formula & symmetry & system & theory & static permittivity \\
\hline
ScInGa2O6 & R3 & +1.6% biaxial strain in the (0001) plane & PBE & 19.1 \\